First-principles data

We ran DFT-r2SCAN on the (311) face of C15 YbRh₂ (terminated by a half-occupied layer of Rh, with Yb beneath) and found that its outer atoms move out from slab middle (Rh) is -0.23 Å. We ran r²SCAN+rVV10 on the (10-11) face of Th-Bi compound Th₅Bi₃ (P6₃/mcm) (terminated by a half-occupied layer of Th, with Bi, Th, ThBi, Th, Bi, 2 Th and Bi beneath) and found that its outer atoms move out from slab middle (Th) is -0.46 Å. When the (10-11) face of lanthanum nickel silicide (LaNi₂Si) (R-3m) (terminated by a half-occupied layer of Si, with Ni beneath) is calculated with DFT-r2SCAN, the outer atoms move out from slab middle (Si) is -0.39 Å. We ran DFT-r2SCAN on the (10-10) face of 2H-AuAlO₂ (AuO₂-terminated, with 2 Al beneath) and found that its outer atoms move out from slab middle (Au) is 0.08 Å and its outer atoms move out from slab middle (O) is -0.06 Å.